{"compound": "SrCa2Ga9", "space_group": "R-3m", "method": "DFT-LDA", "density of states N(E) averaged over approximately E_F ± 0.4 eV [states/eV per atom]": 0.405}
{"compound": "ZrTi₃Pt₄Si₄", "space_group": "Pm, monoclinic", "system": "neutral Zr on the Pt site (site 2 of 4), 24-atom cell", "method": "r²SCAN+SOC", "density of states N(E) averaged over approximately E_F ± 0.4 eV [states/eV per atom]": 0.484}
{"compound": "RuO2", "space_group": "P42/mnm", "system": "N substituting for O, 25% N", "method": "DFT (PBEsol)", "density of states N(E) averaged over approximately E_F ± 0.4 eV [states/eV per atom]": 0.814}
{"compound": "Ca₂₀InHg₁₁", "space_group": "Cmm2, orthorhombic", "method": "DFT-LDA", "density of states N(E) averaged over approximately E_F ± 0.4 eV [states/eV per atom]": 0.942}